## a-Si3N4 slab terminated by NH2 (4.3 nm⁻²) and NH (4.3 nm⁻²), reaction N-H* + Hf(NMe2)4 → N-Hf(NMe2)3* + HNMe2 (Hf(NMe2)4 = tetrakis(dimethylamido)hafnium) at a full inhibitor layer of butyltrihydroxysilane (bound by Si(nBu)(OH)3 + NH2* → SiC4H11O3* + NH3; 3.4 per nm²), less one molecule per cell,, 1.16 nm² cell, gas at 10 Pa
transition-state theory on rev-vdW-DF2//r²SCAN+rVV10 results
remark: not checked against measurements; an unconfirmed saddle; its edge-sharing tetrahedra may be unusually reactive; one patch of a glass that a learned potential made; the reference layer relaxed to a lower form; the slab has a lower form; with estimated vibrations
log10 of the first-order rate constant for reaction of the adsorbed species, in s⁻¹, at 250 °C: -7.1

## W at the Σ11 (113)[1-10] STGB in fcc Cu, 1.18 solute atoms per nm²
DFT-PBEsol results
remark: the same calculation in r2SCAN missed its lab check
min. E_seg, E(most stable segregation site) − E(most stable site in bulk Cu): -0.21 eV

## Sn-doped tetragonal Hf0.5Zr0.5O2 (P42/nmc) with 12.5% of the cation sites substituted, stress-free, one quasi-random Hf14Zr14Sn4O64 cell
DFT (LDA) results
remark: not checked against measurements
⟨ε∞⟩: 5.33

## Ru(0001) with 1.0 O per nm² on its terrace, etch step *Ru + *O → RuO(g) (the Ru is an adatom, and takes O from the terrace), 1.01 nm² cell
rev-vdW-DF2//r²SCAN+rVV10 results
remark: not checked against measurements; its electronic state is in doubt
energy change of the surface reaction up to the adsorbed products, without desorption: 0.18 eV
reaction energy to the adsorbed product in its most stable configuration found: -0.03 eV

## Si(100)-(2×1)-H phase with all dimers doubly occupied as H–Si–Si–H, band of the Si-H stretch of SiH bonded to three Si (one mode per cell) at the reacting site after the step Si-H* + HfI4 → Si-HfI3* + HI, 1.2 nm² cell
rev-vdW-DF2 results
remark: the product may have lower forms
ν̃_harm: 2102 cm⁻¹

## gas-phase dissociation NbO(OMe) → Nb(OMe) + O
B2GP-PLYP-D3(BJ)//ωB97X-D3(BJ) results
remark: not checked against measurements
bond strength (BDE, 0 K): 7.74 eV

## an isolated pair of neutral S and Pt atoms, lowest electronic state found, classical scattering by the repulsive part of the potential, by centre-of-mass energy
scalar-relativistic ωB97M-V results
remark: not checked against measurements
MTCS at 100 eV: 3.97 Å²
MTCS at 300 eV: 2.56 Å²
MTCS at 1000 eV: 1.39 Å²
MTCS at 3000 eV: 0.712 Å²

## amorphous InGaZnO4 (cooled at 270 K/ps), O atom (bonded to 2 Ga and 1 Zn; 2.21 Å from the defect) at interstitial H (charge +1; as a hydroxyl; nearest metals Zn at 2.5 Å, Zn at 2.5 Å, In at 2.7 Å, Ga at 3.0 Å and Ga at 3.0 Å)
DFT-r2SCAN results
remark: not checked against measurements; a learned potential made the glass; without the cell's charged background, about 0.2 eV higher per unit of positive charge; with the core hole its sign may differ
initial-state O 1s binding energy relative to the average for oxygen in the defect-free film: 0.26 eV
defect-induced initial-state shift in the O 1s binding energy of the same atom: 0.31 eV

## gas-phase dissociative ionization e⁻ + SnCl2(OMe2) → SnCl2 + Me2O⁺ + 2 e⁻
PBE0-D3(BJ)//ωB97X-D3(BJ) results
remark: not checked against measurements
thermodynamic threshold energy at 0 K: 10.29 eV

## AgMo6Te6 (space group C2/m), r2SCAN structure, axes b < c < a
LAK results
remark: without dispersion, so weakly bound layers or chains may lie too far apart
ρ·λ (constant-MFP model, with ρ taken as 3/Tr σ): 69.9 ×10⁻¹⁶ Ω m²

## bcc molybdenum (110) junction containing 12.5 silicon atoms per square nanometre at the interface, listed from the bottom up, close-packed rows parallel
DFT-PBEsol results
remark: the same calculation in r2SCAN missed its lab check; an idealized interface; the parted faces rebuild; a lower structure may exist
lowest work of separation over all cuts: 3.90 J/m^2

## non-crystalline Si4O5N2, one Kr atom, at one cell's lowest site, centred 3.17 Å from the nearest atom of the undisturbed glass, closest contact Kr to O 3.21 Å, at rest
r²SCAN+rVV10 results
remark: a learned potential made the glass
Kr Bader charge: 0.01 e
largest atomic displacement u_max (glass atoms only): 0.05 Å
deformation energy of the glass: 0.01 eV

## dried amorphous SiO2, with strained, exposed Si and 1.4 free OH per nm², SnCl4 adsorbed, 1.45 nm² cell
transition-state theory on optB88-vdW//r²SCAN+rVV10 results
remark: not checked against measurements; one patch of a glass that a learned potential made; the slab has a lower form
Arrhenius parameter Ea of molecular desorption at 250 °C: 0.83 eV
log10 of the rate constant for non-dissociative desorption in s⁻¹ at 150 °C: 7.0
log10 of the rate constant for non-dissociative desorption in s⁻¹ at 250 °C: 9.0
log10 of the rate constant for non-dissociative desorption in s⁻¹ at 350 °C: 10.2
log10 of the rate constant for non-dissociative desorption in s⁻¹ at 450 °C: 11.1

## the reaction TaNBr3* → TaNBr2* + Br* on N-terminated ε-TaN(10-11)
RPBE//rev-vdW-DF2 results
remark: this method puts whole depositions too far uphill
reaction energy for separately adsorbed reactants and products: -0.63 eV

## a 3-atom Ti cluster on 4H-SiC(0001), with one H on each top Si atom, lowest form found, including any reaction with the surface
r²SCAN+rVV10 results
remark: this method missed its lab check; it reacts with the surface, and a lower structure may well be missing
binding energy per atom relative to isolated adatoms (positive = bound): 2.35 eV
E/atom above the bulk metal: 1.22 eV
average binding energy per atom of the supported cluster, free-atom reference (positive = bound): 3.66 eV

## Cd–Sn pair (neutral atoms, isolated), lowest electronic state found, spin-unrestricted
scalar-relativistic r²SCAN results
⟨S**2⟩ at r = 1.4 Å: 2.01
⟨S**2⟩ at r = 1.5 Å: 2.01
⟨S**2⟩ at r = 1.6 Å: 2.01
⟨S**2⟩ at r = 1.8 Å: 2.01
⟨S**2⟩ at r = 2 Å: 2.01
⟨S**2⟩ at r = 2.2 Å: 2.01